Calculated properties

cubic perovskite rubidium calcium trifluoride by r2SCAN → high-frequency dielectric constant 2.08, ε_ionic 11.1, refr. index 1.44, birefringence 0.000, below-bandgap Fresnel reflectance 0.033, electronic polarizability 5.56 Å³ per formula unit
DyAgTe₂ [P-42₁m, #113], n-type conduction by r2SCAN with spin–orbit coupling (remark: The undoped crystal's own electrons and holes change the coefficient by 10 μV/K or more up to 10¹⁸ per cm³ at 900 K, and the second set's often at heavier doping and lower temperature too. Those values hang on the gap, and on giving electrons and holes the same relaxation time. r2SCAN usually makes a gap too narrow. In the DFT code and without spin-orbit coupling, HSE06 gives these bands a gap of 1.42 eV) → thermopower S with 1e+18 carriers/cm³ at 600 K -593 uV/K, thermopower S with 1e+19 carriers/cm³ at 600 K -397 uV/K, thermopower S with 1e+20 carriers/cm³ at 600 K -220 uV/K, thermopower S with 1e+21 carriers/cm³ at 600 K -94 uV/K